Computed values

With r²SCAN on HSE06 geometries, we obtain for a pair made of Li substituting for Al and Ca substituting for Al in aluminium nitride (charge 0, spin 1/2, about C1 symmetry, nucleus: N with 4 Al at 1.88 to 1.90 Å, 3.49 Å from the atom with the most spin) (remark: in a test radical the isotropic part was over 25% off the all-electron value) a ¹⁴N isotropic hyperfine coupling constant of 5.92 MHz and a dipolar hyperfine coupling T of ¹⁴N (A∥ = A_iso + 2T) of 1.79 MHz.

With PBEsol on HSE06 geometries, we obtain for S on N's site next to a vacancy of Ga in wurtzite GaN (P63mc) (charge -1, spin 1/2, about C1 symmetry, nucleus: N with 4 Ga at 1.95 to 1.96 Å, 2.97 Å from the atom with the most spin) a ¹⁴N isotropic hyperfine coupling constant of 3.43 MHz, a dipolar hyperfine coupling T of ¹⁴N (A∥ = A_iso + 2T) of 1.95 MHz, a ¹⁴N NQCC of -0.12 MHz and a spin-up minus spin-down electron count in the atom's Voronoi cell of 0.036 electrons.

With DFT-HSE06, we obtain for a pair made of a missing B atom and antisite N on the B sublattice in h-boron nitride (at the measured lattice, charge -2, spin 1/2, about C1 symmetry, nucleus: N with 1 N at 1.42 Å and 2 B at 1.46 to 1.52 Å, 1.42 Å from the atom with the most spin) a ¹⁴N isotropic hyperfine coupling constant of -3.65 MHz, a dipolar hyperfine coupling T of ¹⁴N (A∥ = A_iso + 2T) of 1.82 MHz, a ¹⁴N NQCC of 5.29 MHz, a nuclear quadrupole coupling asymmetry η of 0.38, a spin-up minus spin-down electron count in the atom's Voronoi cell of 0.024 electrons and an atomic s spin population ρs (PAW sphere) of -0.001 electrons.